Relaxed structures from a DFT study of Au on Al's site in ScAl7N8 (Cm)

They can include metastable forms and reference structures, such as a clean host or a free molecule. Learned potentials proposed many of the starting structures, and made any amorphous part.

A periodic cell (Al27AuN32Sc4, charge -1, atomic moments summing to 0.8 μB), relaxed in r2SCAN with forces of up to 0.13 eV/Å left:
64
Lattice="-5.0116 6.3218 5.4805 5.0116 6.3218 -5.4805 -5.0257 6.3218 -5.484" pbc="T T T"
Al 0.031 10.96 -8.23
N -0.649 9.418 -7.446
Al -2.521 9.477 -7.346
Al -2.461 12.599 -7.295
Al -2.569 15.845 -7.321
N -0.602 12.281 -7.131
Al 0.018 6.318 -5.479
N 1.956 6.314 -5.471
Al -4.988 9.506 -5.49
N -3.026 9.496 -5.481
Sc -0.041 9.519 -5.508
N 2.021 9.517 -5.498
N -2.981 12.646 -5.469
N -3.061 15.805 -5.454
Sc -5.018 6.349 -5.439
Al -4.999 15.81 -5.449
N -5.685 8.036 -4.701
Al -2.441 7.898 -4.571
Al 2.53 7.931 -4.568
N -0.555 7.823 -4.518
N -5.604 10.992 -4.518
Al -2.471 11.086 -4.53
Al -2.475 14.209 -4.541
N -5.608 14.315 -4.505
N -5.621 17.282 -4.489
N -0.606 11.144 -4.434
Al 0.026 4.754 -2.768
Al -4.977 11.125 -2.764
Al -4.98 14.231 -2.752
N -3.072 4.719 -2.745
N 1.919 4.74 -2.742
N -2.825 7.923 -2.726
Al 0.03 7.887 -2.747
N 1.955 7.886 -2.719
N -3.075 11.064 -2.72
Al 0.022 11.097 -2.706
N -3.073 14.24 -2.726
Au -5.03 7.866 -2.463
N -0.606 6.31 -1.96
N -0.527 3.184 -1.858
N -5.757 9.783 -1.863
N -0.624 12.649 -1.909
Al -2.436 3.165 -1.827
Al -2.492 6.298 -1.841
Al -2.403 9.513 -1.814
N -0.489 9.491 -1.81
Al -7.456 12.654 -1.84
N -5.544 12.689 -1.846
Al -2.498 12.655 -1.827
N -3.02 6.323 0.015
Sc -0.014 6.332 -0.024
Sc -5.011 9.452 -0.039
N -2.93 9.487 -0.007
N -7.94 12.653 -0.013
Al -4.979 6.292 0.07
Al -2.465 4.73 0.943
Al -2.462 7.92 0.937
Al -7.465 11.078 0.924
Al -2.471 11.054 0.938
N -5.616 7.789 1.002
N -5.593 11.149 0.962
N -3.102 4.787 2.741
N -3.091 7.89 2.743
Al -4.999 7.884 2.756

A periodic cell (Al27AuN32Sc4, charge +1, atomic moments summing to 2.3 μB), relaxed in r2SCAN with forces of up to 0.19 eV/Å left:
64
Lattice="-5.0116 6.3218 5.4805 5.0116 6.3218 -5.4805 -5.0257 6.3218 -5.484" pbc="T T T"
Al 0.042 10.972 -8.236
N -0.647 9.453 -7.428
Al -2.523 9.474 -7.34
Al -2.507 12.609 -7.289
Al -2.622 15.827 -7.315
N -0.596 12.411 -7.169
N -2.949 6.327 -5.488
Al 0.031 6.313 -5.468
N 1.974 6.315 -5.469
N -3.027 9.486 -5.471
Sc -0.028 9.506 -5.496
N 2.038 9.502 -5.491
Al -4.96 9.552 -5.509
N -2.976 12.644 -5.466
N -3.049 15.807 -5.453
Al -4.992 15.809 -5.441
N -5.702 8.063 -4.657
Al -2.415 7.889 -4.592
Al 2.456 7.922 -4.553
N -0.544 7.813 -4.51
N -5.601 10.99 -4.509
Al -2.474 11.084 -4.53
N -0.603 11.147 -4.458
Al -2.476 14.21 -4.533
N -5.613 14.329 -4.49
N -5.612 17.301 -4.494
Al 0.03 4.752 -2.754
Al -4.965 11.12 -2.771
N -3.075 4.724 -2.732
N 1.927 4.741 -2.732
Au -5.019 7.884 -2.693
N -2.839 7.911 -2.73
Al 0.027 7.88 -2.735
N 1.946 7.879 -2.714
N -3.076 11.05 -2.716
Al 0.024 11.093 -2.719
Al -4.982 14.236 -2.74
N -3.078 14.237 -2.724
N -0.603 6.309 -1.946
N -5.756 9.666 -1.91
N -0.626 12.649 -1.923
Al -2.44 3.156 -1.827
N -0.527 3.17 -1.842
Al -2.472 6.274 -1.82
Al -2.388 9.525 -1.8
N -0.485 9.488 -1.811
Al -7.462 12.651 -1.838
N -5.546 12.659 -1.828
Al -2.506 12.652 -1.837
N -3.024 6.322 0.017
Sc -0.015 6.347 -0.002
Sc -5.018 9.479 0
N -2.948 9.486 -0.005
Sc -10.032 12.643 -0.004
Al -4.962 6.3 0.101
Al -2.46 4.726 0.948
Al -2.464 7.921 0.947
Al -7.475 11.079 0.937
Al -2.47 11.052 0.944
N -5.603 7.81 0.988
N -5.596 11.15 0.973
N -3.093 4.776 2.748
Al -4.986 7.887 2.75
N -3.084 7.887 2.751

A periodic cell (Al27AuN32Sc4, charge +3, atomic moments summing to 0.8 μB), relaxed in r2SCAN with forces of up to 0.20 eV/Å left:
64
Lattice="-5.0116 6.3218 5.4805 5.0116 6.3218 -5.4805 -5.0257 6.3218 -5.484" pbc="T T T"
Al 0.075 10.929 -8.26
N -0.637 9.442 -7.435
Al -2.51 9.459 -7.352
Al -2.516 12.572 -7.283
Al -2.644 15.817 -7.332
N -0.528 12.422 -7.169
Al 0.042 6.305 -5.465
N 2.005 6.318 -5.469
Sc 4.994 6.34 -5.479
N -2.998 9.481 -5.477
Sc -0.035 9.488 -5.498
N 2.05 9.486 -5.491
Al -4.905 9.588 -5.544
N -2.959 12.631 -5.474
Al -4.979 15.8 -5.453
N -3.011 15.797 -5.475
Al -2.437 7.872 -4.607
Al 2.431 7.92 -4.557
N -5.685 8.165 -4.583
N -0.566 7.794 -4.497
N -5.593 10.974 -4.51
Al -2.446 11.074 -4.533
N -0.579 11.139 -4.462
Al -2.464 14.198 -4.533
N -5.599 14.325 -4.495
N -5.598 17.3 -4.511
Al 0.029 4.737 -2.765
Al -4.917 11.149 -2.794
N -3.06 4.693 -2.74
N 1.938 4.731 -2.736
Au -5.143 7.819 -2.688
N -2.995 7.861 -2.718
Al 0.028 7.863 -2.736
N 1.977 7.855 -2.714
N -3.052 11.042 -2.724
Al 0.025 11.077 -2.716
Al -4.965 14.222 -2.746
N -3.066 14.22 -2.731
N -0.623 6.302 -1.956
N -5.735 9.622 -2.047
N -0.605 12.641 -1.919
Al -2.428 3.133 -1.834
N -0.512 3.155 -1.839
Al -2.489 6.228 -1.807
Al -2.407 9.519 -1.794
N -0.501 9.461 -1.819
Al -7.468 12.642 -1.837
N -5.542 12.638 -1.821
Al -2.486 12.645 -1.844
N -2.998 6.31 0.027
Sc -0.019 6.35 -0.012
Sc -5.042 9.47 -0.028
N -2.972 9.475 -0.011
N -7.987 12.638 -0.011
Al -4.914 6.289 0.138
Al -2.457 7.92 0.949
Al -2.467 11.034 0.936
Al -7.473 11.077 0.929
Al -2.462 4.715 0.95
N -5.584 7.809 0.983
N -5.584 11.133 0.958
N -3.083 4.757 2.748
Al -4.963 7.881 2.745
N -3.068 7.876 2.749

A periodic cell (Al27AuN32Sc4, charge -1, atomic moments summing to 0.7 μB), relaxed in r2SCAN with forces of up to 0.15 eV/Å left:
64
Lattice="-5.0116 6.3218 5.4805 5.0116 6.3218 -5.4805 -5.0257 6.3218 -5.484" pbc="T T T"
Al 0.007 11.052 -8.163
N -0.663 9.481 -7.406
Al -2.539 9.484 -7.317
Al -2.473 12.657 -7.295
N -0.569 12.655 -7.292
Al -2.538 15.827 -7.316
N 2.463 6.333 -5.485
Sc -0.04 9.407 -5.47
Al -4.999 9.488 -5.458
N -3.071 9.501 -5.473
N 2.044 9.469 -5.463
N -2.968 12.657 -5.469
Al -4.995 15.826 -5.457
N -3.068 15.813 -5.472
Au 0.256 6.343 -5.377
Sc -5.046 12.657 -5.414
Al -2.611 7.881 -4.515
Al 2.61 7.949 -4.505
N -5.639 10.946 -4.525
Al -2.478 11.074 -4.548
N -0.597 11.137 -4.532
Al -2.476 14.239 -4.549
N -5.639 14.368 -4.527
N -5.551 8.037 -4.446
N -5.55 17.273 -4.443
N -0.78 7.911 -4.319
Al -5.027 11.06 -2.762
Al 0.02 11.079 -2.767
Al -5.025 14.253 -2.765
N -3.122 4.741 -2.662
Al 0.006 4.777 -2.665
N 1.923 4.767 -2.716
Al -5.009 7.937 -2.683
N -3.126 7.927 -2.661
Al 0.003 7.894 -2.664
N 1.92 7.902 -2.715
N -3.098 11.061 -2.738
N -3.096 14.251 -2.738
N -5.667 12.658 -2.105
N -0.598 12.659 -2.04
N -0.636 6.336 -1.858
N -5.673 9.509 -1.923
Al -2.47 12.655 -1.892
Al -2.463 3.162 -1.81
N -0.548 3.151 -1.803
Al -2.526 6.334 -1.806
Al -2.464 9.506 -1.81
N -0.55 9.52 -1.802
Al -7.506 12.656 -1.839
Al -5.007 6.333 0.028
N -3.058 6.334 0.04
N -2.967 9.521 0.018
Sc -5.051 9.588 0.013
N -8.081 12.657 -0.016
Sc -0.163 12.653 -0.029
Al -2.489 4.728 0.949
N -5.607 7.854 0.945
Al -2.488 7.939 0.948
Al -2.399 11.042 0.974
Al -7.616 11.113 0.965
N -5.784 11.083 1.16
N -3.108 4.742 2.746
Al -4.991 7.915 2.711
N -3.108 7.926 2.745

A periodic cell (Al27AuN32Sc4, charge -1, atomic moments summing to 0.8 μB), relaxed in r2SCAN with forces of up to 0.10 eV/Å left:
64
Lattice="-5.0116 6.3218 5.4805 5.0116 6.3218 -5.4805 -5.0257 6.3218 -5.484" pbc="T T T"
Al 0.009 11.045 -8.182
N -0.654 9.469 -7.427
Al -2.527 9.473 -7.321
Al -2.456 12.637 -7.293
N -0.549 12.638 -7.29
Al -2.527 15.809 -7.32
N 2.3 6.339 -5.477
Sc -0.008 9.406 -5.482
Al -4.984 9.452 -5.465
N -3.047 9.472 -5.469
N 2.069 9.462 -5.474
N -2.958 12.638 -5.47
Al -4.992 15.829 -5.453
N -3.062 15.802 -5.475
Sc -5.033 12.638 -5.419
Al -2.453 11.058 -4.553
Al -2.458 14.222 -4.555
Al -2.524 7.882 -4.499
Al 2.595 7.932 -4.513
N -5.56 7.99 -4.462
N -5.619 10.914 -4.544
N -0.577 11.133 -4.528
N -5.624 14.361 -4.533
N -5.576 17.299 -4.465
N -0.692 7.967 -4.278
Al -4.99 10.994 -2.798
Al 0.019 11.059 -2.763
Al -4.992 14.262 -2.782
N -3.113 4.727 -2.674
Al 0.018 4.747 -2.68
N 1.932 4.755 -2.712
Al -4.999 7.91 -2.697
N -3.107 7.91 -2.672
N 1.943 7.882 -2.708
N -3.075 11.037 -2.743
N -3.075 14.242 -2.746
Al 0.037 7.894 -2.636
N -5.636 12.614 -2.21
N -0.601 12.638 -1.999
N -0.617 6.316 -1.868
N -5.667 9.482 -1.946
Al -7.494 12.631 -1.876
Al -2.481 12.644 -1.88
N -0.524 3.122 -1.795
Al -2.435 3.151 -1.818
Al -2.505 6.317 -1.814
Al -2.441 9.487 -1.809
N -0.532 9.513 -1.783
Au -4.978 12.752 -0.143
Al -4.983 6.317 0.027
N -3.032 6.32 0.035
N -2.951 9.509 0.012
Sc -5.035 9.556 0.006
N -7.981 12.642 -0.017
Sc -0.045 12.645 -0.026
Al -2.468 4.709 0.937
Al -2.473 7.933 0.939
N -5.593 7.819 0.953
Al -2.434 11.046 0.965
Al -7.531 11.067 0.974
N -5.723 10.999 1.154
N -3.101 4.728 2.738
Al -4.989 7.893 2.714
N -3.093 7.901 2.743

A periodic cell (Al27AuN32Sc4, charge -1, atomic moments summing to 0.8 μB), relaxed in r2SCAN:
64
Lattice="-5.0116 6.3218 5.4805 5.0116 6.3218 -5.4805 -5.0257 6.3218 -5.484" pbc="T T T"
Al 0.008 11.04 -8.191
N -0.658 9.466 -7.441
Al -2.529 9.462 -7.331
Al -2.457 12.631 -7.298
N -0.55 12.631 -7.297
Al -2.528 15.801 -7.33
Al -4.992 9.439 -5.467
Sc -0.015 9.4 -5.491
N 2.065 9.446 -5.481
N -3.058 9.465 -5.482
N -2.963 12.631 -5.478
Al -4.992 15.824 -5.466
N -3.057 15.797 -5.482
Sc -5.038 12.631 -5.427
Al -2.458 11.049 -4.562
Al -2.458 14.212 -4.563
Al -2.508 7.887 -4.509
Al 2.579 7.912 -4.523
N -5.574 7.964 -4.478
N -5.623 10.904 -4.549
N -0.582 11.131 -4.534
N -5.623 14.358 -4.549
N -5.574 17.298 -4.477
N -0.695 7.977 -4.304
Al -4.99 10.994 -2.801
N -3.075 11.027 -2.752
Al 0.017 11.054 -2.772
N -3.075 14.234 -2.753
Al -4.99 14.268 -2.8
N -3.111 4.718 -2.685
Al 0.029 4.733 -2.664
N 1.939 4.747 -2.717
Al -5.004 7.9 -2.711
N -3.111 7.9 -2.686
Al 0.029 7.886 -2.664
N 1.939 7.873 -2.717
N -5.632 12.63 -2.235
N -5.668 9.474 -1.961
N -0.606 12.631 -1.993
N -0.618 6.309 -1.878
Al -7.487 12.631 -1.892
Al -2.487 12.631 -1.887
Al -2.438 3.141 -1.822
N -0.529 3.111 -1.795
Al -2.506 6.309 -1.824
Al -2.437 9.476 -1.822
N -0.528 9.508 -1.794
Au -4.996 12.631 -0.148
Al -4.984 6.309 0.02
N -3.031 6.31 0.026
Sc -5.026 9.54 -0.009
N -2.946 9.494 0
N -7.949 12.631 -0.025
N -2.752 12.632 -0.007
Sc -0.01 12.631 -0.036
Al -2.472 4.696 0.928
N -5.594 7.809 0.947
Al -2.471 7.923 0.929
Al -2.433 11.029 0.957
Al -7.519 11.052 0.971
N -5.707 10.963 1.176
N -3.1 4.724 2.731
Al -4.995 7.886 2.709
N -3.1 7.894 2.732

A periodic cell (Al55AuN64Sc8, atomic moments summing to 1.5 μB), relaxed in r2SCAN:
128
Lattice="-10.0372 -6.3218 -0.0035 10.0372 -6.3218 0.0035 0.0141 -6.3218 10.9645" pbc="T T T"
N -2.947 -9.475 0.005
Al 0.034 -9.486 0.024
N 1.979 -9.487 0.012
N -2.779 -6.321 0.008
N 2.06 -6.322 0.003
Al 5.05 -6.322 0.028
N 7.005 -6.321 0.019
Sc -5.022 -3.205 -0.002
N -2.946 -3.168 0.006
Al 0.034 -3.156 0.024
N 1.979 -3.156 0.013
Al -2.47 -11.049 0.944
Al 2.558 -7.891 0.94
Al 7.568 -7.915 0.947
Al 2.557 -4.752 0.94
Al 2.5 -11.067 0.977
N -0.58 -10.976 0.986
N -0.552 -8.008 1
Al -7.539 -7.897 0.973
Al -2.429 -7.936 0.967
N 4.446 -7.824 0.973
N 4.446 -4.819 0.972
Al -2.429 -4.707 0.967
N -0.551 -4.635 1
N -0.58 -1.666 0.986
N -5.689 -7.912 1.158
N -5.688 -4.729 1.16
Al -4.988 -11.073 2.74
Al 5.049 -7.892 2.743
N -3.078 -11.073 2.754
N 1.907 -11.057 2.782
Al 0.011 -11.049 2.759
Al -10.026 -7.915 2.755
N -8.13 -7.908 2.778
Al -4.964 -7.876 2.826
N -3.064 -7.882 2.766
Al 0.053 -7.923 2.756
N 1.958 -7.922 2.758
N 6.96 -7.892 2.757
Al -4.963 -4.765 2.827
N -3.064 -4.761 2.766
Al 0.053 -4.72 2.756
N 1.958 -4.722 2.759
N -0.627 -9.479 3.545
N 4.404 -6.322 3.534
N -0.627 -3.164 3.545
Al -2.504 -9.483 3.643
Al 7.534 -9.482 3.647
N -5.64 -6.321 3.603
Al 2.522 -6.322 3.638
Al -2.452 -12.643 3.658
N -0.54 -12.643 3.67
Al 2.506 -12.643 3.661
Al -7.453 -9.473 3.659
N -5.535 -9.484 3.675
Al 2.584 -9.492 3.662
N 4.502 -9.48 3.679
Al -2.415 -6.322 3.667
N -0.5 -6.322 3.665
N -2.96 -12.643 5.48
Al 0.036 -12.644 5.512
N 1.984 -12.643 5.511
Sc 5.03 -12.643 5.525
N -7.976 -9.473 5.475
Al -4.972 -9.466 5.499
N -3.02 -9.476 5.495
Sc -0.004 -9.483 5.478
N 2.061 -9.492 5.478
Al 5.065 -9.499 5.502
N 7.017 -9.489 5.499
Sc 10.033 -9.483 5.482
N -2.938 -6.322 5.486
Al 0.049 -6.322 5.514
N 2.003 -6.322 5.497
Sc 5 -6.322 5.484
Al -2.459 -14.21 6.416
Al 2.557 -14.239 6.43
Al -2.459 -11.077 6.416
Al 7.581 -11.078 6.433
Al -7.478 -11.036 6.413
Al 2.556 -11.048 6.43
N -5.601 -10.934 6.416
N 4.436 -8.031 6.418
Al -2.457 -7.888 6.43
Al 2.559 -7.93 6.416
N -0.579 -14.132 6.466
N -0.579 -11.155 6.466
N 4.44 -10.968 6.484
N -5.597 -7.997 6.48
N -0.578 -7.807 6.468
N -0.578 -4.836 6.468
N -3.065 -14.243 8.225
Al 0.047 -14.21 8.222
N 1.951 -14.213 8.241
N -8.114 -11.062 8.218
Al 0.046 -11.077 8.222
N 1.95 -11.075 8.241
Al -4.971 -11.009 8.156
N -3.066 -11.045 8.225
Al 5.052 -11.043 8.243
N 6.964 -11.047 8.245
Al 5.067 -7.958 8.158
Al -4.985 -7.922 8.24
N -3.073 -7.919 8.242
Al 0.026 -7.89 8.225
N 1.923 -7.905 8.221
Al 0.026 -4.753 8.225
N -5.612 -12.646 8.768
N -0.592 -12.644 9.005
N -5.64 -9.492 9.021
N 4.397 -9.475 9.024
N -0.622 -6.322 9.025
Al -2.43 -15.8 9.141
N -0.516 -15.801 9.145
Al 2.514 -15.81 9.12
Al -7.479 -12.644 9.065
Al -2.472 -12.644 9.085
Al 2.584 -12.644 9.142
N 4.503 -12.644 9.148
Al 7.531 -12.644 9.128
Al -2.43 -9.488 9.142
N -0.516 -9.486 9.145
Al 2.514 -9.479 9.12
Au -5.061 -12.64 10.817
N -7.929 -12.643 10.937
Sc -5.008 -15.76 10.961
Sc -0.01 -12.644 10.959
Sc 0.012 -6.321 10.952

A periodic cell (Al55AuN64Sc8, charge +2, atomic moments summing to 1.5 μB), relaxed in r2SCAN:
128
Lattice="-10.0372 -6.3218 -0.0035 10.0372 -6.3218 0.0035 0.0141 -6.3218 10.9645" pbc="T T T"
N -2.931 -9.494 0.004
Al 0.008 -9.473 0.019
N 1.966 -9.473 0.014
N -3.099 -6.322 0
N 2.088 -6.322 0
Al 5.059 -6.322 0.024
N 7.001 -6.322 0.017
Al 0.007 -3.17 0.019
N 1.967 -3.172 0.015
N -2.931 -3.15 0.004
Al -2.44 -11.073 0.939
Al 2.566 -7.881 0.947
Al 7.597 -7.893 0.943
Al 2.565 -4.764 0.948
N -0.537 -11.007 0.966
Al 2.509 -10.986 1.008
Al -7.53 -7.981 1.005
N -0.605 -7.979 0.982
Al -2.48 -7.941 0.967
N 4.449 -7.815 0.981
N 4.448 -4.829 0.981
Al -2.48 -4.703 0.967
N -0.605 -4.664 0.982
N -0.536 -1.635 0.965
N -5.665 -7.963 1.168
N -5.663 -4.682 1.168
Al -4.969 -11.085 2.74
N -3.061 -11.077 2.747
Al 0.035 -7.917 2.748
N 1.946 -7.92 2.75
Al 5.068 -7.882 2.744
Al 0.035 -4.727 2.747
Al 0.016 -11.053 2.761
N 1.921 -11.054 2.781
Al -10.021 -7.912 2.757
N -8.116 -7.912 2.778
N -3.06 -7.884 2.774
N 6.977 -7.889 2.751
N -3.059 -4.76 2.774
N 1.946 -4.725 2.75
Al 5.105 -11.073 2.869
Al -4.932 -7.893 2.866
N -0.619 -9.482 3.534
N 4.402 -6.322 3.533
N -0.619 -3.162 3.533
Al -2.492 -9.492 3.644
Al 7.545 -9.474 3.648
N -5.637 -6.322 3.571
Al 2.515 -6.322 3.635
Al -2.438 -12.644 3.662
N -0.523 -12.643 3.673
Al 2.507 -12.644 3.664
Al -7.46 -9.49 3.668
N -5.535 -9.498 3.677
Al 2.578 -9.476 3.671
N 4.502 -9.47 3.68
Al -2.408 -6.322 3.678
N -0.503 -6.322 3.666
N -2.958 -12.644 5.482
Al 0.048 -12.644 5.518
N 2 -12.644 5.509
Sc 5.017 -12.643 5.523
N -7.977 -9.474 5.478
Al -4.961 -9.472 5.509
N -3.016 -9.481 5.496
Sc -0.01 -9.484 5.479
N 2.06 -9.492 5.481
Al 5.075 -9.493 5.512
N 7.022 -9.485 5.499
Sc 10.027 -9.481 5.482
N -2.951 -6.322 5.486
Al 0.048 -6.322 5.513
N 2.003 -6.322 5.496
Sc 5.006 -6.322 5.475
Al -2.45 -14.208 6.414
Al 2.555 -14.239 6.436
Al -2.449 -11.079 6.414
Al 7.581 -11.081 6.433
Al -7.492 -11.036 6.404
Al 2.555 -11.048 6.436
N -5.609 -10.95 6.436
N 4.428 -8.016 6.439
Al -2.456 -7.884 6.43
Al 2.546 -7.93 6.407
N -0.573 -14.127 6.475
N -0.572 -11.16 6.474
N 4.443 -10.961 6.485
N -5.594 -8.004 6.482
N -0.576 -7.805 6.472
N -0.576 -4.839 6.472
N -3.067 -14.253 8.227
Al 0.033 -14.203 8.233
N 1.941 -14.204 8.246
Al -10.013 -11.071 8.222
N -8.107 -11.06 8.223
Al 0.033 -11.084 8.233
N 1.941 -11.083 8.246
Al 5.066 -11.055 8.238
N 6.976 -11.052 8.248
Al -4.948 -10.967 8.157
N -3.067 -11.034 8.227
Al 5.089 -7.998 8.159
Al -4.971 -7.91 8.235
N -3.061 -7.913 8.244
Al 0.024 -7.894 8.225
N 1.931 -7.906 8.226
N -5.569 -12.643 8.816
Al -7.467 -12.644 8.99
N -0.647 -12.644 9.047
N -5.64 -9.481 9.032
N 4.397 -9.484 9.036
Al -2.418 -15.81 9.136
N -0.511 -15.801 9.143
Al 2.508 -15.794 9.121
Al -2.524 -12.644 9.078
Al 2.598 -12.644 9.137
N 4.511 -12.644 9.147
Al 7.55 -12.644 9.14
Al -2.418 -9.477 9.136
N -0.511 -9.486 9.143
Al 2.507 -9.494 9.121
N -0.587 -6.322 9.064
Sc -9.891 -12.642 10.94
N -7.648 -12.645 10.934
Au -5.262 -12.645 10.899
Sc 0.045 -12.644 10.96
Sc -4.975 -9.464 10.951
Sc 5.062 -9.502 10.954

A periodic cell (Al55AuN64Sc8, charge +4), relaxed in r2SCAN with forces of up to 0.16 eV/Å left:
128
Lattice="-10.0372 -6.3218 -0.0035 10.0372 -6.3218 0.0035 0.0141 -6.3218 10.9645" pbc="T T T"
Al 0.082 -9.46 0.03
N 2.001 -9.467 0.007
Sc 5.028 -9.482 0.039
N -3.052 -9.438 0.013
Sc -5.12 -9.267 0.045
N -2.585 -6.37 0.011
N 2.092 -6.305 0
Al 5.112 -6.282 0.019
N 7.15 -6.318 0.012
Sc 9.763 -6.228 0.013
N -2.895 -3.171 0.02
Au -4.57 -6.152 0.43
Al -8.251 -7.876 0.938
Al 2.578 -7.868 0.945
Al 2.581 -4.754 0.938
N 4.502 -4.723 0.926
Al 2.422 -11.057 0.966
Al -2.512 -10.985 0.968
N -0.625 -10.882 1.023
Al -2.329 -7.98 0.971
N -0.491 -8.022 1.024
Al 7.622 -7.941 0.968
N 4.488 -7.771 0.967
Al -2.315 -4.683 0.986
N -0.475 -4.639 1.008
N -0.378 -1.691 0.995
N -5.777 -4.723 1.148
Al -4.964 -11.068 2.719
Al 5.079 -7.865 2.737
N 7.005 -7.885 2.75
N -3.068 -4.761 2.741
N -3.074 -11.065 2.768
Al 0.014 -11.021 2.776
N 1.904 -11.038 2.785
Al 5.054 -11.037 2.832
N -8.115 -7.897 2.777
N -3.034 -7.894 2.75
Al 0.094 -7.921 2.771
N 1.989 -7.906 2.76
Al 0.098 -4.724 2.766
N 1.998 -4.71 2.75
Al -0.014 -14.236 2.853
Al -4.826 -7.858 3.091
N -5.641 -6.324 3.549
N 4.428 -6.295 3.519
Al 2.491 -12.622 3.647
Al -7.453 -9.468 3.641
N -5.531 -9.458 3.621
N -0.613 -9.461 3.569
Al 2.542 -6.315 3.635
N -0.63 -3.18 3.552
Al -2.437 -12.631 3.667
N -0.528 -12.627 3.679
Al -2.464 -9.51 3.669
Al 2.589 -9.469 3.66
N 4.515 -9.453 3.674
Al 7.534 -9.48 3.657
Al -2.377 -6.295 3.668
N -0.482 -6.316 3.657
N -2.948 -12.651 5.484
Al 0.065 -12.641 5.521
N 2.029 -12.636 5.506
Sc 4.997 -12.61 5.54
Sc -10.005 -9.487 5.47
N -7.931 -9.473 5.462
Al -4.972 -9.477 5.509
N -3.04 -9.497 5.496
Sc 0.03 -9.491 5.481
N 2.094 -9.485 5.481
Al 5.067 -9.491 5.481
N 7.006 -9.477 5.5
N -2.97 -6.323 5.462
Al 0.054 -6.324 5.503
N 2.009 -6.317 5.494
Sc 5.027 -6.325 5.457
Al -2.419 -14.211 6.396
Al 2.578 -14.237 6.43
Al -2.436 -11.092 6.407
Al 7.574 -11.073 6.41
Al -7.477 -11.045 6.396
N -5.596 -10.962 6.428
Al 2.576 -11.036 6.435
N 4.429 -8.01 6.434
Al -2.466 -7.895 6.399
Al 2.547 -7.914 6.403
N -0.593 -7.814 6.435
N -0.588 -4.832 6.439
N -0.55 -14.141 6.463
N -0.568 -11.16 6.467
N 4.468 -10.936 6.513
N -5.564 -7.997 6.481
Al 5.174 -8.215 8.045
Al -4.913 -10.876 8.101
Al -0.014 -17.329 8.178
N -3.06 -14.239 8.232
Al 0.09 -14.217 8.214
N 1.989 -14.219 8.238
Al 0.09 -11.105 8.202
N 1.987 -11.078 8.243
N -8.118 -11.038 8.205
N 7.001 -11.05 8.245
Al -0.013 -7.957 8.172
Al -4.952 -7.914 8.244
N -3.036 -7.933 8.237
N 1.905 -7.931 8.21
N -3.073 -11.086 8.251
Al 5.094 -11.099 8.265
N -5.666 -12.647 8.862
N -0.533 -12.657 8.988
N -0.505 -6.323 8.969
Al 2.531 -15.796 9.133
Al -2.378 -12.665 9.071
Al 2.613 -12.651 9.147
Al 7.582 -12.654 9.076
Al -8.064 -12.645 9.107
N -5.611 -9.494 9.053
Al -2.417 -9.502 9.145
N -0.513 -9.523 9.122
Al 2.526 -9.493 9.101
N 4.44 -9.527 9.081
Al -2.426 -15.806 9.172
N -0.522 -15.789 9.164
N 4.547 -12.661 9.161
N -5.682 -13.212 9.919
Al 0.045 -9.551 10.925
Sc 0.007 -12.671 10.959
N -8.147 -12.605 10.96
N 2.046 -9.459 10.961
